Simulation summary

H-covered Si(001)-2×1, reaction GeCl4(g) + H* → GeCl3* + HCl(g) (exchange with a surface group; the two bonds swap partners) at a surface Si atom, 2.36 nm² supercell
functional: ωB97M-V//r2SCAN+rVV10 with a CCSD(T) cluster correction
remark: not checked against measurements
activation barrier (from the adsorbed state): 1.91 eV
transition-state energy (relative to the separated reactants): 1.50 eV
reverse barrier (from the adsorbed products): 1.99 eV
overall barrier (largest rise from any state to a later one, desorption included): 1.91 eV

amorphous SiO2 with 4.1 OH per 100 Å² of surface, reaction PhSH → SPh* + H* (by S-H scission, opening one of the surface's Si-O bonds; PhSH = benzenethiol), surface cell area 1.45 nm²
functional: rev-vdW-DF2//r2SCAN+rVV10
remark: r2SCAN+rVV10 missed its lab check on barriers; one patch of a glass that a learned potential made; the slab has a lower form
activation barrier (from the adsorbed state): 1.49 eV
transition-state energy (relative to the separated reactants): 0.60 eV